Computed values

crystal, symmetry, theory, formation energy from the elements [eV atom⁻¹]
CrFe5Mn2, I4/mmm, r2SCAN, 0.16